Simulation summary

Ru4NiPt3P4 (#215) was studied in DFT (PBEsol), where its longitudinal sound speed in the polycrystalline material equals 5.776 km s⁻¹, its transverse acoustic velocity vT in polycrystalline form equals 2.929 km s⁻¹ and its ΘD (elastic) equals 406.6 K. VF2Cl2 (#13) (under 3 GPa pressure) was studied in r2SCAN meta-GGA, where its largest local magnetic moment (spin contribution) equals 0.905 μB. Within HSE06 hybrid DFT, Au2CuPd2Sn (#160) is found to have a calculated electronic band gap of 0.00 eV. YIn3GaN5 (#160) (lattice parameters set to ScIn3GaN5 values) was studied in PET-OMAD-S (machine-learned potential) (remark: without LO-TO splitting), where its highest Γ-point phonon frequency equals 683 cm-1.